r2SCAN with the gap of HSE06, with independent particles gives ordered In₀.₅Ga₀.₅O (Pbca) a largest principal refractive index in the long-wavelength limit of 2.83 and a single-oscillator energy E_0 of 3.4 eV.
r2SCAN with the gap of HSE06, with independent particles predicts that MgMoN₂ (P6₃/mmc) has a largest principal refractive index in the long-wavelength limit of 3.44 and a single-oscillator energy E_0 of 4.7 eV.
r2SCAN+rVV10 with the gap of HSE06, with independent particles gives LiInS2 (Pna21) a largest principal refractive index in the long-wavelength limit of 2.18 and a single-oscillator energy E_0 of 6.7 eV.
r2SCAN+rVV10 with the gap of HSE06, with independent particles gives SbSiTe₃ (R-3) a largest principal refractive index in the long-wavelength limit of 4.19 and a single-oscillator energy E_0 of 2.5 eV.